## 4H-SiC, C–Ge defect pair (C_Si–Ge_Si), 4H polytype, charge 0, Cs symmetry, local vibrational mode: the highest of 4, mostly of atoms other than the defect's C, in a phonon gap
RPBE at r²SCAN's lattice results
remark: its lab check passed, but had no case like this
harmonic vibrational wavenumber: 717 cm⁻¹

## Ir in Fm-3m, under a constant hydrostatic pressure of 8 GPa, in tension along [111], other stresses relaxed, stress and strain counted from the hydrostatic state
r²SCAN results
remark: past the first instability in r2SCAN
d(Ir–Ir) (most elongated Ir–Ir bond, tensile strain ε = 10%): 2.869 angstrom
d(Ir–Ir) (most elongated Ir–Ir bond, tensile strain ε = 12.5%): 2.913 angstrom
d(Ir–Ir) (most elongated Ir–Ir bond, tensile strain ε = 15%): 2.957 angstrom
d(Ir–Ir) (most elongated Ir–Ir bond, tensile strain ε = 17.5%): 3.002 angstrom
d(Ir–Ir) (most elongated Ir–Ir bond, tensile strain ε = 20%): 3.048 angstrom
d(Ir–Ir) (most elongated Ir–Ir bond, tensile strain ε = 22.5%): 3.093 angstrom

## gaseous Al(iBu)2, name: diisobutylaluminium
PBE0-D3(BJ)//ωB97X-D3(BJ) results
IE_ad: 5.58 eV

## a-In₂O₃, O atom (neighbours In at 2.10 Å (which has 4 O), In at 2.14 Å (6 O), In at 2.17 Å (5 O), In at 2.52 Å (6 O); 2.51 Å from the defect) at an O vacancy holding one H (charge 0; as H on metal; the missing O was bonded to 3 In; nearest metals In at 1.6 Å, In at 2.1 Å, In at 2.4 Å, In at 3.1 Å and In at 3.8 Å)
LAK on r²SCAN geometries results
remark: a learned potential made the glass; this form is never the stable one in HSE06
l = 0 component of the spin population in the atom's PAW augmentation sphere: 0.007 electrons
p-orbital spin population in the atom's PAW sphere: 0.060 electrons